Simulation summary

RuNiCu₃ in I4mm, -0.8% (110) biaxial strain; r2SCAN meta-GGA; DOS near EF (about ±0.2 eV): 0.940 states/eV per atom; strain energy Es: 1.151 meV/atom; ⟨σ∥⟩ (tension positive): -1.711 GPa